compound	case	theory	remark	transition level above valence band of amorphous Al2O3 (+2/+1) [eV]	transition level above valence band of amorphous Al2O3 (+1/0) [eV]
oxygen vacancy (V_O) close to the interface between amorphous Al2O3 and amorphous SiO2	5.9 Å deep in the a-SiO2 layer measured from interface 2, bonded to 2 Si	HISS	one site in one model; a metastable level in HSE06; not converged with the cell's size; the same calculation in HSE06 missed its lab check	3.61	1.36